First-principles data

[r2SCAN+D3(BJ)+SOC] Sc2SbSe (C2/m, no. 12): density of electronic states g(E) within roughly 0.4 eV on either side of the Fermi level = 0.471 states/eV per atom